Calculated properties

H/Ge(110) at a coverage of one H on every top-layer Ge atom, etch step (*Ge)(*GeH)2GeF + HF(g) + NH3(g) → (*Ge)(*GeH)GeF2 + *GeH2 + NH3(g) (HF breaking the Ge-Ge chain bond, with NH3 as the proton's relay), supercell cross-section 1.36 nm²; RPBE//r2SCAN+rVV10 (remark: r2SCAN+rVV10 missed its lab check on barriers); activation energy Ea with respect to the adsorbed reactant state: 2.47 eV; transition state energy ETS referenced to the free reactants: 1.98 eV; backward barrier from the surface-bound products: 0.94 eV
dimerized Si(100)-(2×1) with one terminal Si-H bond per dimer atom, etch step (*Si)2(*SiH)SiF + HF(g) + H2O(g) → (*Si)2SiF2 + *SiH2 + H2O(g) (HF breaking the Si-Si dimer bond, with H2O as the proton's relay; biaxially strained by +2%), supercell cross-section 1.23 nm²; HSE06-D3(BJ)//r2SCAN+rVV10 (remark: r2SCAN+rVV10 missed its lab check on barriers; a higher saddle may lie on the way; the saddle covers only part of the step); activation energy Ea with respect to the adsorbed reactant state: 1.02 eV; transition state energy ETS referenced to the free reactants: 0.29 eV; backward barrier from the surface-bound products: 1.93 eV
unmodified anatase TiO₂(101), etch step *TiCl3 + HCl(g) → *TiCl3-Cl + H (on 1 O) (HCl splitting its H-Cl bond; once the site has reacted with 3 HCl), 1.16 nm^2 surface supercell; RPBE//r2SCAN+rVV10 (remark: not checked against measurements; a higher saddle may lie on the way; a lower path may exist; the saddle covers only a later part of the step; the saddle may be that of another motion); energy barrier from the adsorbed state: 0.41 eV; apparent activation barrier relative to the separated reactants: 0.36 eV
methylated a-SiO₂ (SiOCH model) with 2.8 Si-CH₃ and 1.4 OH per nm², reaction Ru(PhEt)(Et-chd) → Ru(PhEt)* + Et-chd (Ru(PhEt)(Et-chd) = (1-ethyl-1,4-cyclohexadiene)(ethylbenzene)ruthenium), simulation cell cross-section 1.45 nm²; HSE06-D3(BJ)//r2SCAN+rVV10 (remark: r2SCAN+rVV10 missed its lab check on barriers; a lower path may exist; from a constrained structure, not a true saddle; one patch of a glass that a learned potential made; the slab may have a lower form); reaction barrier from the adsorbed state: 1.82 eV; ΔETS (vs. separated reactants): 0.81 eV
ScF₃(100) surface at its five-coordinated site, ligand transfer F* + Hacac → acac* + HF, which hands acac to a top Sc atom (originally bonded to 5 F), 1.62 nm^2 surface supercell; ωB97M-V//r2SCAN+rVV10 (remark: r2SCAN+rVV10 missed its lab check on barriers; a higher saddle may lie on the way; a lower path may exist); energy barrier from the adsorbed state: 1.01 eV; apparent activation barrier relative to the separated reactants: -0.93 eV; backward barrier from the adsorbed product state: 0.95 eV; maximum energy climb along the path through desorption, from any state to a later one: 1.01 eV
H-covered 2×2 InN(0001) with adsorbed N adatoms, reaction H(g) + H* → H2(g) (abstraction by a radical) at a surface N adatom, periodic surface cell, 1.30 nm²; RPBE//r2SCAN+rVV10 (remark: r2SCAN+rVV10 missed its lab check on barriers); energy barrier measured from the adsorbed state: 0.12 eV; relative energy of the transition state (zero = separated reactants): 0.17 eV; backward barrier from the adsorbed products: 0.18 eV; overall barrier height, largest energy difference between any state and a later, higher one, counting desorption: 0.17 eV
amorphous Si3N4 with 4.3 NH2 and 4.3 NH per nm², reaction N-H* + MoO2(acac)2 → N-MoO(OH)(acac)2* (MoO2(acac)2 = bis(acetylacetonato)dioxomolybdenum), 2.33 nm² cell; HSE06-D3(BJ)//r2SCAN+rVV10 (remark: r2SCAN+rVV10 missed its lab check on barriers; its edge-sharing tetrahedra may be unusually reactive; one patch of a glass that a learned potential made; the slab has a lower form); reaction barrier from the adsorbed state: 1.13 eV; ΔETS (vs. separated reactants): -0.23 eV
amorphous HfO2 with 6.7 OH per nm², reaction O-H* + Ru(PhEt)(Et-chd) → O-Ru(Et-chd)(PhEt·H)* (Ru(PhEt)(Et-chd) = (1-ethyl-1,4-cyclohexadiene)(ethylbenzene)ruthenium), 1.19 nm² cell; optB88-vdW//r2SCAN+rVV10 (remark: r2SCAN+rVV10 missed its lab check on barriers; a lower path may exist; crowded by its periodic images; one patch of a glass that a learned potential made); reaction barrier from the adsorbed state: 1.85 eV; ΔETS (vs. separated reactants): 0.31 eV
2×1-reconstructed clean Si(001), reaction SbH3(g) → SbH2* + H* (dissociative adsorption) at the two atoms of one dimer (bare Ge and bare Ge), periodic surface cell, 2.36 nm²; r2SCAN+rVV10 (remark: this method missed its lab check on barriers; a barrierless path may exist); energy barrier measured from the adsorbed state: 0.66 eV; relative energy of the transition state (zero = separated reactants): -0.27 eV; ΔE‡_rev: 1.80 eV
clean Si(001)-(2×1) surface, εxx = εyy = +1.5%, reaction As (adatom) + Si (top layer) → As (top layer) + Si (adatom) (an adatom's exchange into the top layer), periodic surface cell, 2.44 nm²; RPBE//r2SCAN+rVV10 (remark: not checked against measurements; a bare dimer is flat rather than buckled in some state; a structure isn't fully relaxed; on this stretched face a flat dimer may be lower; the path was followed in a higher electronic state); reaction barrier: 1.30 eV; Ea,rev (from an intermediate): 1.37 eV
clean TiN(100) surface, reaction Si2Cl6 → Si(SiCl3)Cl2* + Cl*, simulation cell cross-section 1.16 nm²; rev-vdW-DF2//r2SCAN+rVV10 (remark: r2SCAN+rVV10 missed its lab check on barriers; a lower path may exist; an unconfirmed saddle; the adsorbed molecule has a nearly broken bond); reaction barrier from the adsorbed state: 0.23 eV